Calculated properties

Crystal & Space group & Method & Result \\
\hline
Ga$_{2}$InSb$_{3}$ & Imm2 & PET-MAD-S 1.6 (machine-learned potential) & shear modulus (Hill average) 25.57 GPa; Young's modulus (Hill average) 64.56 GPa; Poisson's ratio (Hill average) 0.262; Vickers hardness (empirical estimate) 3.862 GPa; longitudinal speed of sound in a polycrystal 3.778 km/s; transverse speed of sound in a polycrystal 2.145 km/s \\
zincblende aluminum phosphide & F$\bar{4}$3m & SevenNet-0 (machine-learned potential) & shear modulus (Hill average) 30.67 GPa; Young's modulus (Hill average) 82.25 GPa; elastic constant C11 114.3 GPa; elastic constant C12 71.95 GPa; elastic constant C44 39.35 GPa; Poisson's ratio (Hill average) 0.341 \\